Computed values

Calculations on LaRh2Be2 (I4/mmm) (no spin) with r2SCAN yield a mean atomic volume of 16.3 Å^3/atom. With r2SCAN, we obtain for RbAgCdTe₂ (No. 119) a mean atomic volume of 32.7 Å^3/atom. With r2SCAN, we obtain for YAlF₆ (No. 225) a mean atomic volume of 15.7 Å^3/atom. With r2SCAN, we obtain for Rh₂FeSi (No. 139) a D_calc of 9.32 g/cm³, an energy above the convex hull of competing phases of 46 meV atom⁻¹, an E_coh of 5.61 eV/atom and a density of states at the Fermi energy of 0.27 per eV per atom. With r2SCAN+U, we obtain for Tl₂MnO₃ (No. 15) a formation energy per atom of -1.26 eV/atom. Calculations on Ca₃O(CN₂)₂ (No. 164) with r2SCAN yield a D_calc of 2.54 g/cm³, an energy above the convex hull of competing phases of 20 meV atom⁻¹ and an E_coh of 5.79 eV/atom. With r2SCAN+U, we obtain for KFeIO₆ (No. 149) (remark: the magnetic order is undecided) a maximum on-site magnetic moment of 3.42 μB, a saturation magnetisation μ_0M_s of 0.34 T and a min(E_non-FM) − EFM of 0.0 meV per magnetic atom. Calculations on Ba2PrTaO6 (C2/m) with r2SCAN (remark: 4f moments left out) yield a net magnetic moment μ of 0.00 μ_B/atom. Calculations on Li₇SbTe₂ (No. 63) with r2SCAN+rVV10 yield a D_calc of 3.43 g/cm³ and an E_coh of 2.89 eV/atom. With r2SCANh, we obtain for TlSr2TaO6 (C2/m) a calculated Eg of 3.52 eV. Calculations on Rb2LiWBr6 (P-6m2) with r2SCAN yield a calculated smallest direct band-gap energy Eg,dir of 1.21 eV. Calculations on Na3LaI6 (C2) with DD-r2SCANH with spin-orbit coupling yield a DD-r2SCANH minimum direct gap minus fundamental gap of 0.24 eV. Calculations on PbS (No. 62) with r2SCAN+rVV10 yield a formation energy per atom of -0.66 eV/atom. Measurements on PbS (Fm-3m) find a formation enthalpy of -100.4 kJ/mol, or -0.5203 eV/atom (298 K). With r2SCAN, we obtain for MnIr2 (P4/mmm) a D_calc of 17.60 g/cm³, an energy above the convex hull of competing phases of 22 meV atom⁻¹, an E_coh of 6.13 eV/atom and a density of states at the Fermi energy of 0.66 per eV per atom. Calculations on Mg₂TaN₃ (No. 9) with PBE yield a formation energy per atom of -1.07 eV/atom. Calculations on CuFeSiO₄ (No. 82) with r2SCAN+rVV10 yield a mean atomic volume of 12.0 Å^3/atom. With diffusion Monte Carlo on cohesion (with LDA's fixed nodes, against r2SCAN+rVV10), we obtain for LiScSi (No. 216) a DMC correction to the cohesive energy of -0.29 eV/atom. Calculations on ThRhAs (No. 216) with r2SCAN+rVV10 yield a D_calc of 10.05 g/cm³, an energy above the convex hull of competing phases of 153 meV atom⁻¹ and an E_coh of 6.24 eV/atom. Calculations on ordered SrTe₀.₂S₀.₈ (No. 166) with r2SCAN yield a D_calc of 3.92 g/cm³ and an E_coh of 4.66 eV/atom. With PBE, we obtain for RbZn₄As₃ (No. 166) a D_calc of 5.08 g/cm³, an energy above the convex hull of competing phases of 17 meV atom⁻¹, an E_coh of 2.04 eV/atom and a density of states at the Fermi energy of 0.02 per eV per atom. Calculations on CdSnAs₂ (No. 26) with PBE yield a net magnetic moment μ of 0.00 μ_B/atom. With PBE, we obtain for inverse Heusler Fe₂RhGe a net magnetic moment μ of 1.26 μ_B/atom. Calculations on Lu₃BO₆ (No. 36) with r2SCAN yield a net magnetic moment μ of 0.00 μ_B/atom. Calculations on Ni₃Fe₂Te₂O₁₂ (No. 146) with r2SCAN yield a maximum on-site magnetic moment of 3.94 μB, a saturation magnetisation μ_0M_s of 0.47 T and a min(E_non-FM) − EFM of -86 meV per magnetic atom.